Simulation summary

Compound; Space group; Theory; Atomic volume [A^3/atom]
La3Li2Sn2; Immm, #71; r2SCAN; 29.7